DFT results

rev-vdW-DF2 gives C2H5 adsorbed on Ir(111) precovered with 3.1 acac per nm² (1.61 nm² cell, acac: acetylacetonate) (remark: the layer rearranges into a higher form than its reference, and a lower one may exist; the layer has a lower arrangement that the search missed; the search may have missed a lower arrangement of the layer) a shortest adsorbate-to-substrate C–Ir bond distance of 2.12 angstrom, a largest C-H bond length inside the adsorbate of 1.11 angstrom and an intramolecular C–C bond length of the adsorbed species of 1.52 angstrom.